Calculations on a Cᵢ center in baddeleyite (zirconium oxide) (spin magnetic moments of 0 and 1 μB in charge states +4 and +3, respectively, metastable in charge state +4) with DD-r2SCAN (remark: one charge is never the lowest (negative U); the host also self-traps holes; such barriers missed their lab check, and real ones can be far lower) yield a classical capture barrier from the configuration-coordinate curves (hole capture at charge +3) of 0.10 eV and a Marcus capture barrier (hole capture at charge +3) of 0.11 eV.
With LAK with a full core hole on r2SCAN geometries, we obtain for an O atom (neighbours Ga at 1.75 Å (which has 3 O), Zn at 1.98 Å (4 O), In at 2.25 Å (6 O); 3.41 Å from the defect) at an O vacancy (charge +2; the missing O was bonded to 2 In and 1 Ga; nearest metals Ga at 2.4 Å, In at 2.4 Å, In at 2.4 Å, Zn at 3.0 Å and In at 3.6 Å) in amorphous indium gallium zinc oxide with an atomic ratio of In:Ga:Zn = 1:2:1 (broadening width 1 eV, energies corrected to reproduce the experimental peak in ZnO) (remark: such values missed their lab check; a learned potential made the glass) an onset of the O K-edge absorption (where the cross-section reaches 0.25 Mb) of 530.28 eV, a centroid of the O K-edge absorption (over 528 to 548 eV) of 538.18 eV, a peak energy of the O K-edge absorption (1st of 4 peaks) of 530.8 eV, a peak energy of the O K-edge absorption (2nd of 4 peaks) of 534.6 eV, a peak energy of the O K-edge absorption (3rd of 4 peaks) of 537.9 eV and a peak energy of the O K-edge absorption (4th of 4 peaks) of 543.9 eV.
Calculations on an In_C center in diamond (carbon) (spin-polarized, total moment 1 μB at charge state 0 and 0 μB at charge state -1) with HSE06 + one-dimensional multiphonon theory (remark: from an extrapolated curve; other routes probably dominate; such values missed their lab check badly, and real capture can be far faster) yield a direct multiphonon capture cross-section at 300 K (hole capture at charge -1) of 1.5e-24 cm², a direct multiphonon capture cross-section at 150 K (hole capture at charge -1) of 1.7e-24 cm², a direct multiphonon capture cross-section at 450 K (hole capture at charge -1) of 3.3e-24 cm², a direct multiphonon capture coefficient at 300 K (hole capture at charge -1) of 2.2e-17 cm³/s and an activation energy of the capture cross-section near 300 K (hole capture at charge -1) of 0.03 eV.
Calculations on an O atom (bonded to 1 In, 1 Ga and 1 Zn at 1.84 to 2.09 Å) in amorphous indium gallium zinc oxide with an atomic ratio of In:Ga:Zn = 3:2:1 (defect-free quenched configuration #4) with LAK on r2SCAN geometries (remark: such values missed their lab check; a learned potential made the glass; the sign means little, as η is near 1) yield a quadrupole coupling C_Q of ¹⁷O of 4.87 MHz.
Calculations on gaseous TeMe(CF3) (name: methyl(trifluoromethyl)tellurium) with binary-encounter-Bethe (BEB) theory on G0W0 levels//ωB97X-D3(BJ) (remark: not checked against measurements) yield an electron-impact ionization rate coefficient (Maxwellian electrons, kT = 2 eV) of 5e-16 m³/s, an electron-impact ionization rate coefficient (Maxwellian electrons, kT = 3 eV) of 3.2e-15 m³/s, an electron-impact ionization rate coefficient (Maxwellian electrons, kT = 5 eV) of 1.8e-14 m³/s and an electron-impact ionization rate coefficient (Maxwellian electrons, kT = 10 eV) of 8.6e-14 m³/s.
Calculations on MoCp2 adsorbed on Si-terminated hexagonal MoSi2(10-11) with rev-vdW-DF2 (remark: the surface itself rearranges) yield a shortest bond from adsorbate Mo to surface Si of 2.56 Å, a shortest bond from adsorbate Mo to surface Mo of 3.27 Å, a shortest bond from adsorbate C to surface Si of 1.92 Å, a shortest bond from adsorbate C to surface Mo of 2.22 Å, a longest Mo-C bond length within the adsorbate of 2.44 Å and a longest C-C bond length within the adsorbate of 1.51 Å.
With rev-vdW-DF2, we obtain for the reaction TiCpCl3* → TiCpCl2* + Cl* on Al-terminated γ-TiAl(110) precovered with 6.6 H per nm² (simulation cell of 1.37 nm² in the surface plane) (remark: counts from the reactant's rearranged layer; the top may be too high, as its layer is in a higher form than the reactant's) a Ti-Cl distance in the transition state (breaking bond) of 3.42 Å, a magnitude of the transition state's imaginary frequency (rigid slab) of 35 cm-1, a net Bader charge on the adsorbate in the transition state of -1.50 e and a zero-point correction to the forward barrier of -0.01 eV.
With PBEsol ΔSCF on r2SCAN+rVV10 geometries, we obtain for an N atom (bonded to 2 C and Hf; one of 3 alike) of intact adsorbed Hf(NMe2)4 on Si₀.₅Ge₀.₅(100)-(2×1):Cl with one Cl per dimer atom (0.82 nm⁻² coverage) (remark: its lab check passed, but had no case like this; one random arrangement of the alloy; at best metastable, as a reacted form is lower) a core-level N 1s binding energy (from the vacuum level of the adsorbate-free surface, calibrated to one measured line) of 403.29 eV.
Calculations on the intermediate in the aqueous cleavage of the Si-O bond of Si(OSiH3)3-OH (a cluster model of SiO2) by water (helped by NH4⁺) (3 further explicit waters, etchant at 1 mol/L, associative path; at this point: adduct) with B3LYP-D4/C-PCM yield a Si-O distance (bond to the leaving group) of 1.692 Å.
Calculations on a regular Si-Si bond with added H and Cl near the interface of nitrided SiO2 on Si(001) (depth in Si = 1.2 Å, relative to interface 1) with hybrid DFT (HSE06) (remark: one site in one model; not checked against measurements) yield a binding energy (positive if bound) relative to a free H atom and a free Cl atom (charge 0 before and after) of 4.42 eV, a binding energy (positive if bound) relative to a free H atom and a free Cl atom (Fermi level at the VBM of Si) of 4.42 eV, a binding energy (positive if bound) relative to a free H atom and a free Cl atom (Fermi level at mid-gap of Si) of 4.42 eV and a binding energy (positive if bound) relative to a free H atom and a free Cl atom (Fermi level at the CBM of Si) of 4.42 eV.
With LAK on r2SCAN geometries, we obtain for a Zn atom (with a share of the trapped electrons; neighbours O at 1.94 and 1.98 Å; nearest metal Zn at 2.58 Å; 2.56 Å from the defect) at an O vacancy holding one H (charge -1; as H on metal; the missing O was bonded to 1 Ga and 3 Zn; nearest metals Ga at 1.8 Å, Zn at 2.6 Å, Zn at 2.6 Å, Zn at 2.7 Å and Ga at 2.8 Å) in gallium zinc oxide (amorphous, 1 Ga per 1 Zn) (remark: such values missed their lab check; a learned potential made the glass; metals trap two of the electrons; includes a lasting rearrangement of the glass) a quadrupole coupling C_Q of ⁶⁷Zn of 41.8 MHz and a field-gradient asymmetry η of 0.53.
With DFT (r2SCAN), we obtain for an O atom (bonded to 3 In and 1 Zn; 3.90 Å from the defect) at an O vacancy (charge +2; the missing O was bonded to 2 In and 2 Zn; nearest metals In at 2.0 Å, In at 2.2 Å, Zn at 2.6 Å, Zn at 2.9 Å and Zn at 3.1 Å) in amorphous In-Ga-Zn oxide (In:Ga:Zn = 3:1:1) (remark: such values missed their lab check; a learned potential made the glass; includes a lasting rearrangement of the glass) a quadrupole coupling C_Q of ¹⁷O of 3.22 MHz and a field-gradient asymmetry η of 0.39.
Calculations on the abstraction Hf(CH₃O)₄(g) + NH₂(g) → Hf(CH₃O)₃(HCHO)(g) + NH₃(g) with transition-state theory with Eckart tunneling on PBE0-D3(BJ)//ωB97X-D3(BJ) (remark: not checked against measurements; overstated, as the saddle lies below the reactants) yield a log10 of the rate constant in cm³ molecule⁻¹ s⁻¹ (100 °C, high-pressure limit) of -10.4, a log10 of the rate constant in cm³ molecule⁻¹ s⁻¹ (200 °C, high-pressure limit) of -11.0, a log10 of the rate constant in cm³ molecule⁻¹ s⁻¹ (300 °C, high-pressure limit) of -11.3 and a log10 of the rate constant in cm³ molecule⁻¹ s⁻¹ (400 °C, high-pressure limit) of -11.5.
Calculations on one NO molecule in porous organosilicate glass (SiCOH) with a CH3:Si ratio of 2:3 (Si₂₇C₁₈O₄₅H₅₄ model) (most stable location in one simulation box, center-to-nearest-atom distance in undisturbed glass: 2.82 Å, shortest contact: N···H 2.67 Å) with r2SCAN+rVV10 (remark: not checked against measurements; the glass is a bond-switching model; the search can miss sites where the gas takes an electron or reacts) yield a solution energy (from the free gas, negative if bound) of -0.25 eV and a zero-point correction to the solution energy of 0.02 eV.
Calculations on Ca on Zr's site in HfZrO4 (space group P21) (an ordered alloy, with the pure elements as reservoirs) with rev-vdW-DF2 with HSE06 band edges (remark: not checked against measurements) yield a formation energy with Fermi level in mid gap of 2.63 eV and a most stable charge with Fermi level in mid gap of -2 e.
With DFT (r2SCAN), we obtain for the Si_Mo + C_i defect complex in molybdenum (space group Im3̄m, #229) (108-atom host supercell, defects separated by 1.82 Å, no host atom adjacent to both, 5 molybdenum atoms next to the carbon) a shortest C-Mo distance of 2.00 Å.
With hybrid DFT (HSE06), we obtain for the Mg_Si–Oᵢ pair in beta-trisilicon tetranitride (charge -1, spin 1/2, about Cs symmetry, nucleus: N with 2 Si at 1.64 to 1.66 Å and 1 Mg at 1.92 Å, 2.75 Å from the atom with the most spin, mean of 2 alike) a principal ¹⁴N hyperfine value (smallest in size) of -0.48 MHz, a principal ¹⁴N hyperfine value (middle in size) of -0.52 MHz, a principal ¹⁴N hyperfine value (largest in size) of 2.81 MHz and a core-polarization part of the isotropic ¹⁴N hyperfine coupling of -0.88 MHz.
Calculations on anatase-type TiO₂ containing 2 interstitial H and 2 Ti-site Y for every 8 formula units (most stable of the configurations tested, unstressed, P1 space group, axes in the ideal anatase setting with a ≤ b) with r2SCAN+rVV10 (remark: this method missed its lab check; the anatase cell is partly reconstructed) yield a soft-mode share of the ionic permittivity along c of 0.18.
Calculations on the surface reaction H₂(ad) → 2 H(ad) on Ru(0001) with coadsorbed CH₂CHCH₂ (2.9 nm⁻²) (simulation cell of 1.02 nm² in the surface plane) with harmonic transition-state theory on optB88-vdW//rev-vdW-DF2 (remark: the same calculation in rev-vdW-DF2 missed its lab check on clean surfaces' barriers) yield a log10 of the backward rate constant in s⁻¹ (300 °C, per site at unit coverages) of 7.5 and a log10 of the reaction probability per collision from the gas (300 °C, if the layer doesn't block it) of 0.0.
With hybrid DFT (HSE06), we obtain for the Si_Hf–Cuᵢ pair in baddeleyite-type hafnium dioxide (charge 0, spin 1/2, about C1 symmetry, nucleus: Cu with 5 O at 2.02 to 2.23 Å, 1 Si at 2.16 Å and 2 Hf at 2.71 to 2.81 Å, part of the defect and with the most spin) (remark: transition-metal guests' couplings missed their lab check; much of the isotropic part may be the PAW potential's error; the orbital term is left out, and may be large) a principal ⁶³Cu hyperfine value (smallest in size) of 186 MHz, a principal ⁶³Cu hyperfine value (middle in size) of 313 MHz, a principal ⁶³Cu hyperfine value (largest in size) of 767 MHz and a core-polarization part of the isotropic ⁶³Cu hyperfine coupling of -71.8 MHz.
With DD-PBE0 on HSE06 geometries, we obtain for a Ruᵢ center in α-aluminium oxide (space group R3̄c, #167) (charge -1, spin 1/2, about C1 symmetry, nucleus: Ru with 4 O at 2.01 to 2.52 Å and 3 Al at 2.19 to 2.28 Å, part of the defect and with the most spin) (remark: this charge is never the stable one) a net spin on the atom (in its Voronoi cell) of 0.735 electrons.
With r2SCAN on HSE06 geometries, we obtain for B on C's site next to vanadium (V, which isn't a vacancy) on Si's site in 4H-SiC (space group P63mc) (4H polytype, charge -1, spin 1/2, on the quasi-cubic site of C and the quasi-cubic site of Si, about Cs symmetry, nucleus: Si with 3 C at 1.90 to 1.92 Å and 1 B at 1.92 Å, 3.21 Å from the atom with the most spin, mean of 2 alike) (remark: a mean over unlike nuclei or directions; sensitive to the k-mesh; the isotropic part lacks core polarization) an isotropic ²⁹Si hyperfine coupling a of -39.5 MHz and an axial ²⁹Si hyperfine coupling b (A∥ = a + 2b) of -1.65 MHz.
Calculations on SiHCl3 adsorbed on Ru/Si-terminated CsCl-type RuSi(110) precovered with 12.3 O per nm² (0.97 nm² cell) with rev-vdW-DF2 (remark: the surface itself rearranges; the layer rearranges into a lower form than its reference; the layer has a lower arrangement that the search missed; the search may have missed a lower arrangement of the layer; may include a further rebuilding of the surface) yield a net Bader charge on the adsorbate of 0.01 e, a work function change on adsorption of 0.13 eV and a highest harmonic wavenumber of the adsorbate of 2244 cm-1.
With PBEsol ΔSCF on HSE06 geometries, we obtain for a Si atom (bonded to 4 N at 1.70 to 1.75 Å; 2.8 Å from the defect's centre; 6.2 Å into the amorphous Si3N4 from the other interface) at interstitial Si (charge +2; 6.8 Å into the amorphous Si3N4 from the interface) in a stack of SiO2 on Si3N4 (remark: atoms' shifts narrowly missed their lab check; one small model of the interface; includes a wider rearrangement of the stack; a bond of the stack has broken; the frozen core made Si's shifts 12% too large in test molecules; not converged with the cell's size) a core-level Si 2p binding-energy shift (relative to the same atom without the defect) of 0.28 eV and an initial-state part of the Si 2p shift (relative to the same atom without the defect) of 0.26 eV.
With harmonic transition-state theory on rev-vdW-DF2, we obtain for dissociation of adsorbed AlCl₂I into AlClI* and Cl* on Al-terminated Ni₂Al₃(101̄1) (remark: this method missed its lab check on barriers) a log10 of the forward rate constant in s⁻¹ (200 °C) of 9.1, a log10 of the forward rate constant in s⁻¹ (300 °C) of 9.8, a log10 of the forward rate constant in s⁻¹ (400 °C) of 10.3, a log10 of the backward rate constant in s⁻¹ (300 °C, per site at unit coverages) of 9.6 and a log10 of the reaction probability per collision from the gas (300 °C) of 0.0.
Calculations on an interstitial O defect in the near-interface region of a HfO₂/SiO₂/Si₀.₅Ge₀.₅(001) stack with the Si₀.₅Ge₀.₅ strained to match Si (0.8 Å into amorphous SiO₂ from interface 1, the upper Si₀.₅Ge₀.₅(001) face against SiO₂, bonded to 2 Si at charge 0 and to 2 Si at charge -2) with DFT (r2SCAN) (remark: one site in one model; one charge is only metastable; includes a wider rearrangement of the stack; its rebonding leaves an atom further out short of a bond; not converged with the cell's size; its depth differs with its charge; the same calculation in HSE06 missed its lab check) yield a transition level above valence band of Si0.5Ge0.5 (-1/-2) of 0.57 eV.
Calculations on H₃O⁺-assisted cleavage of the Ti–N bond in TiF₃-NHTi(OH)₃ (a model cluster for the oxidized titanium nitride surface) by HF in water (explicit solvation by 3 extra waters, 1 molar etchant in preassociated form, bond from metal to entering group formed first) with ωB97M-V/SMD//B3LYP-D4 (remark: this method missed its lab check; the metal has fewer neighbors than in many solids, so may react far more easily than its film; the metal may hold too few waters; ωB97M-V's barriers on metals are below measured ones; forms with a further bridge, which can be much lower, were left out) yield a Gibbs energy barrier at 25 °C (largest rise from the reactants or any minimum reached first) of 45.8 kJ/mol and a log10 of the Eyring rate per bond in s⁻¹ (25 °C, 1 mol/L of preassociated etchant) of 4.8.
With LC-ωPBE-D3(BJ)/SMD//B3LYP-D4, we obtain for Si–O bond cleavage in Si(OH)₂F-OSiH₃ (a cluster model of SiO₂) by HF₂⁻ in aqueous solution (extra explicit waters: 2, etchant: 1 M, mechanism: associative) (remark: this method missed its lab check; no saddle was found, so a constrained structure stands in for it) a Gibbs energy of the third transition state relative to the separated reactants (Si-O breaks, 25 °C) of 37.4 kJ/mol.
Calculations on IrO(CH₂CHCHCH₂)(a) → IrO(a) + CH₂CHCHCH₂(a) on the iridium (100) surface with RPBE//rev-vdW-DF2 (remark: the surface itself rearranges; only an estimate, as no saddle converged) yield an activation barrier from the adsorbed reactant of 1.13 eV.
With r2SCAN+rVV10, we obtain for an N DB with three Ga back bonds near the Al₂O₃/(0001) GaN interface (1.1 Å into the GaN from interface 2, the N face, (000-1), of GaN against Al2O3, total charge 0, reaction: N• + H2 → N-H + H) (remark: one path at one site in one model; not checked against measurements) a reaction energy from separated reactants to separated products of -0.14 eV.
Calculations on the reaction N(g) → N(surface) on N-covered Ag(111) at a coverage of 6.9 N atoms/nm², starting from the clean surface (lateral cell area of 0.86 nm²) with r2SCAN+rVV10 (remark: this method missed its lab check; a rebuilt layer, which a real surface needn't reach) yield a mean reaction energy (from zero up to this coverage) of -2.36 eV.
Calculations on vacancy-mediated Si diffusion in Nb₄N₃ (space group I4/mmm, #139) (substitutional on the Nb site, paired with V_Nb) with PBEsol on r2SCAN geometries (remark: not checked against measurements; activation energies built on it missed their lab check) yield a migration barrier (within the (001) plane) of 3.96 eV, a upper bound on the migration barrier (in all three dimensions) of 4.18 eV and a top of the highest hop in which the guest moves (above the lowest guest-vacancy pair) of 2.18 eV.